Calculated properties

Compound	Symmetry	System	Theory	Result
IrAg₂Zn₈	Immm, no. 71	-	PBEsol	volume per atom 14.6 Å3/atom
TaNbC₂	P4/nmm, no. 129	(100) face, film thickness 9.4 Å	r²SCAN	surface energy 3.27 J/m^2
MnNi₂	-	film, in (001) orientation,, thickness ≈ 11 Å, indexed as {100} in the underlying cubic cell, Pd substituted for the outermost Mn	PBEsol	total magnetic moment per atom 0.92 Bohr magnetons per atom
Pd₅In	R32, no. 155	neutral indium monovacancy (V_In), periodic cell with 24 atoms	PBEsol	mean density of states in a window of roughly ±0.4 eV centred on E_F 1.366 states/eV per atom